Li2RhCu [Pmmm] by r2SCAN+rVV10 => spin polarization of the current (negative for minority spin) 0.00 %, rms Fermi velocity 6.46 10⁵ m/s, ħω_p (minimum over directions) 2.85 eV, resistivity × mean free path (ρλ) 10.8 10⁻¹⁶ Ω m², resistivity × electron MFP, best axis 7.5 10⁻¹⁶ Ω m², ρ × λ (worst-case axis) 29.6 10⁻¹⁶ Ω m²
Cu2Y [Imma] by r2SCAN => spin polarization of the current (negative for minority spin) 0.00 %, ħω_p (minimum over directions) 3.47 eV, largest principal plasma frequency 5.23 eV, resistivity × mean free path (ρλ) 14.1 10⁻¹⁶ Ω m², resistivity × electron MFP, best axis 10.4 10⁻¹⁶ Ω m², ρ × λ (worst-case axis) 19.6 10⁻¹⁶ Ω m²
Mo4Nb5Ti2 [C2/m] by r2SCAN => spin polarization of the current (negative for minority spin) 0.00 %, ħω_p (minimum over directions) 4.60 eV, largest principal plasma frequency 6.34 eV, resistivity × mean free path (ρλ) 7.6 10⁻¹⁶ Ω m², resistivity × electron MFP, best axis 5.4 10⁻¹⁶ Ω m², ρ × λ (worst-case axis) 10.3 10⁻¹⁶ Ω m²
FeCo2Al8 [Immm] by r2SCAN => spin polarization of the current (negative for minority spin) 0.00 %, ħω_p (minimum over directions) 2.13 eV, largest principal plasma frequency 3.75 eV, resistivity × mean free path (ρλ) 31.5 10⁻¹⁶ Ω m², resistivity × electron MFP, best axis 18.4 10⁻¹⁶ Ω m², ρ × λ (worst-case axis) 51.2 10⁻¹⁶ Ω m²
Ir2LuSc [P4/mmm] by r2SCAN => spin polarization of the current (negative for minority spin) 0.00 %, ħω_p (minimum over directions) 3.89 eV, largest principal plasma frequency 5.25 eV, resistivity × mean free path (ρλ) 19.1 10⁻¹⁶ Ω m², resistivity × electron MFP, best axis 11.5 10⁻¹⁶ Ω m², ρ × λ (worst-case axis) 28.4 10⁻¹⁶ Ω m²
NiPdGe2 [Pmc21] by r2SCAN => spin polarization of the current (negative for minority spin) 0.00 %, ħω_p (minimum over directions) 4.18 eV, largest principal plasma frequency 5.20 eV, resistivity × mean free path (ρλ) 15.2 10⁻¹⁶ Ω m², resistivity × electron MFP, best axis 12.6 10⁻¹⁶ Ω m², ρ × λ (worst-case axis) 20.8 10⁻¹⁶ Ω m²
Al3NiY [Pnma] by r2SCAN => spin polarization of the current (negative for minority spin) 0.00 %, ħω_p (minimum over directions) 2.28 eV, largest principal plasma frequency 5.09 eV, resistivity × mean free path (ρλ) 19.4 10⁻¹⁶ Ω m², resistivity × electron MFP, best axis 9.9 10⁻¹⁶ Ω m², ρ × λ (worst-case axis) 46.1 10⁻¹⁶ Ω m²
Mo5Nb2Ti5 [C2/m] by r2SCAN => spin polarization of the current (negative for minority spin) 0.00 %, ħω_p (minimum over directions) 2.90 eV, largest principal plasma frequency 4.24 eV, resistivity × mean free path (ρλ) 11.7 10⁻¹⁶ Ω m², resistivity × electron MFP, best axis 9.9 10⁻¹⁶ Ω m², ρ × λ (worst-case axis) 17.3 10⁻¹⁶ Ω m²
YAl2 [Cmmm] by r2SCAN => spin polarization of the current (negative for minority spin) 0.00 %, ħω_p (minimum over directions) 3.41 eV, largest principal plasma frequency 4.98 eV, resistivity × mean free path (ρλ) 16.7 10⁻¹⁶ Ω m², resistivity × electron MFP, best axis 11.9 10⁻¹⁶ Ω m², ρ × λ (worst-case axis) 22.6 10⁻¹⁶ Ω m²
Dy2Ir3Mn [P63/mmc] by r2SCAN => spin polarization of the current (negative for minority spin) 0.00 %, ħω_p (minimum over directions) 1.60 eV, largest principal plasma frequency 1.73 eV, resistivity × mean free path (ρλ) 31.8 10⁻¹⁶ Ω m², resistivity × electron MFP, best axis 30.2 10⁻¹⁶ Ω m², ρ × λ (worst-case axis) 35.6 10⁻¹⁶ Ω m²
AgAl7Ba2 [P-4m2] by r2SCAN => spin polarization of the current (negative for minority spin) 0.00 %, ħω_p (minimum over directions) 2.39 eV, largest principal plasma frequency 3.93 eV, resistivity × mean free path (ρλ) 24.1 10⁻¹⁶ Ω m², resistivity × electron MFP, best axis 19.9 10⁻¹⁶ Ω m², ρ × λ (worst-case axis) 41.8 10⁻¹⁶ Ω m²
Cu4La [I-4m2] by r2SCAN => spin polarization of the current (negative for minority spin) 0.00 %, ħω_p (minimum over directions) 1.82 eV, largest principal plasma frequency 1.88 eV, resistivity × mean free path (ρλ) 35.7 10⁻¹⁶ Ω m², resistivity × electron MFP, best axis 32.9 10⁻¹⁶ Ω m², ρ × λ (worst-case axis) 37.3 10⁻¹⁶ Ω m²
CuIrLa [Imma] by r2SCAN => spin polarization of the current (negative for minority spin) 0.00 %, ħω_p (minimum over directions) 3.05 eV, largest principal plasma frequency 3.46 eV, resistivity × mean free path (ρλ) 20.4 10⁻¹⁶ Ω m², resistivity × electron MFP, best axis 19.2 10⁻¹⁶ Ω m², ρ × λ (worst-case axis) 21.8 10⁻¹⁶ Ω m²
IrSnZr [P-62m] by r2SCAN => spin polarization of the current (negative for minority spin) 0.00 %, ħω_p (minimum over directions) 0.81 eV, largest principal plasma frequency 4.75 eV, resistivity × mean free path (ρλ) 39.9 10⁻¹⁶ Ω m², resistivity × electron MFP, best axis 14.3 10⁻¹⁶ Ω m², ρ × λ (worst-case axis) 381.8 10⁻¹⁶ Ω m²
CoGdSi [P4/nmm] by r2SCAN => spin polarization of the current (negative for minority spin) 0.00 %, ħω_p (minimum over directions) 1.92 eV, largest principal plasma frequency 3.21 eV, resistivity × mean free path (ρλ) 20.8 10⁻¹⁶ Ω m², resistivity × electron MFP, best axis 16.6 10⁻¹⁶ Ω m², ρ × λ (worst-case axis) 42.3 10⁻¹⁶ Ω m²
Co2GaZr2 [P4/mbm] by r2SCAN => spin polarization of the current (negative for minority spin) 0.00 %, ħω_p (minimum over directions) 2.42 eV, largest principal plasma frequency 3.37 eV, resistivity × mean free path (ρλ) 18.5 10⁻¹⁶ Ω m², resistivity × electron MFP, best axis 14.5 10⁻¹⁶ Ω m², ρ × λ (worst-case axis) 21.5 10⁻¹⁶ Ω m²